First-principles data

compound, theory, specific grain boundary resistance [fΩ m²]
O-decorated Σ17(410) boundary in Mo (interstitial position 1), "LDA (CP2K, on a learned potential's structure)", 0.962
a Σ5(310) grain boundary in Mo, "r2SCAN (our DFT code, on a learned potential's structure)", 0.641
C-doped Ru (10-14) GB (interstitial site 1), "r2SCAN (our DFT code, on a learned potential's structure, lead ang: 28, mesh ang: 28, transmission mesh ang: 180)", 0.661
(11-23)-plane grain boundary in elemental Ru, "r2SCAN (our DFT code, on a learned potential's structure)", 0.62
a Σ11(113) grain boundary in Ir with C in hole 1, "r2SCAN (our DFT code, on a learned potential's structure, mesh ang: 28, transmission mesh ang: 130)", 0.508
Σ5(310) grain boundary in Mo with C at interstitial site 1 and substitutional S at both the loose and tight sites (2-fold supercell), "LDA (CP2K, on a learned potential's structure, mesh ang: 28, transmission mesh ang: 130)", 1.331
a (11-24) grain boundary in Ru with S in hole 1, "r2SCAN (CP2K, on a learned potential's structure, mesh ang: 28, transmission mesh ang: 130)", 0.653
Σ27(115) boundary in copper, "r2SCAN (CP2K, on a learned potential's structure, mesh ang: 28, transmission mesh ang: 130)", 0.082
Σ5(310) Ir GB interstitially co-doped with B at position 1 and C at position 2, "LDA (CP2K, on a learned potential's structure, grid ry: 600, mesh ang: 28, transmission mesh ang: 130)", 0.805
(10-12) grain boundary in Ru with O substituted at the large-volume site, "LDA (SIESTA, on a learned potential's structure, single-ζ)", 0.603
Σ3(112) twin boundary in tungsten with hydrogen atoms occupying interstitial positions 1 and 3, "LDA (CP2K, on a learned potential's structure, mesh ang: 28, transmission mesh ang: 130)", 1.116
a Σ5(310) grain boundary in Co with S in hole 1, "r2SCAN (our DFT code, lead ang: 30, mesh ang: 32, transmission mesh ang: 130)", 1.227
tungsten Σ19(116) boundary with Cl incorporated interstitially at position no. 1, "r2SCAN (CP2K, on a learned potential's structure, mesh ang: 28, transmission mesh ang: 130)", 1.679
Σ11(113) GB in Co with interstitial N at site 1, "r2SCAN (our DFT code, cutoff ev: 550, lead ang: 28, mesh ang: 32, transmission mesh ang: 130)", 0.974
Σ = 7 (123) boundary in Mo with S inserted into interstice 1, "r2SCAN (CP2K, on a learned potential's structure, mesh ang: 28, transmission mesh ang: 130)", 0.988
Cu Σ5(310) grain boundary co-doped with one C atom in void 1 and one S atom in place of Cu at the roomy site, "LDA (SIESTA, on a learned potential's structure, single-ζ)", 1.155